[CCSD(T) with measured sublimation enthalpies] reaction Rh(C2H4)2Cp(g) + 49/6 O3(g) → Rh(s) + 9 CO2(g) + 13/2 H2O(g): reaction enthalpy at 298 K = -67.78 eV
[ωB97M-V with measured sublimation enthalpies] the reaction MoCp2Cl2(g) + 5/4 HCOOH(g) → Mo(s) + 7/4 CpH(g) + 5/2 CO(g) + 2 HCl(g) (remark: this method missed its lab check): reaction enthalpy at 298 K = 2.26 eV
[ωB97M(2) with measured sublimation enthalpies] reaction Ru(tmm)(CO)3(g) + 26/9 O3(g) → Ru(s) + 4 CO2(g) + 3 CO(g) + 7/3 H2(g) + 2/3 H2O(g), tmm: trimethylenemethane (remark: the same calculation in ωB97M-V missed its lab check): reaction enthalpy at 298 K = -21.99 eV
[CCSD(T) with measured sublimation enthalpies and rev-vdW-DF2's formation energy of the solid] the reaction NiCp(NO)(g) + 2/3 Si3H8(g) → NiSi2(s) + 2 C2H2(g) + CO(g) + 5/3 H2(g) + NH3(g): reaction enthalpy at 298 K = -0.19 eV